formula & symmetry & functional & remark & Pugh ratio (K/G) & longitudinal sound velocity [km/s] & transverse wave speed c$_T$ [km/s] & Debye-averaged speed of sound [km/s] & Debye temp. [K] & κ$_{min}$ [W m-1 K-1] \\
\hline
Cr4InGaC2 & P-6m2 & r2SCAN & metallic, and in good metals electrons carry most of the heat & 1.39 & 5.89 & 3.57 & 3.95 & 504 & 1.3 \\
tetragonal Zn$_4$Au$_2$Sr & P4$_2$/mnm & r2SCAN & metallic, and in good metals electrons carry most of the heat & 4.41 & 3.34 & 1.39 & 1.58 & 177 & 0.48 \\
triclinic C$_6$H$_{10}$N$_3$O$_6$PZn & P-1 & r²SCAN+rVV10 & - & 2.16 & 4.08 & 2.19 & 2.44 & 346 & 1.1 \\
cubic InCu$_2$Mg & Fm-3m & r2SCAN & metallic, and in good metals electrons carry most of the heat & 2.17 & 4.63 & 2.48 & 2.77 & 330 & 0.85 \\
SrCaZn2Bi4 & I4mm & r²SCAN+rVV10 & metallic, and in good metals electrons carry most of the heat & 1.96 & 2.90 & 1.60 & 1.78 & 174 & 0.37 \\
triclinic CuBiAg$_2$F$_8$ & P-1 & r2SCAN & metallic, and in good metals electrons carry most of the heat & 3.44 & 3.91 & 1.79 & 2.02 & 249 & 0.72 \\
brannerite-type V$_2$CdO$_6$ & - & r2SCAN & - & 1.88 & 5.46 & 3.05 & 3.39 & 442 & 1.2 \\
tetragonal Cu$_3$BiBa$_2$O$_6$ & P4/mmm & r2SCAN & - & 2.30 & 4.73 & 2.48 & 2.77 & 334 & 0.88 \\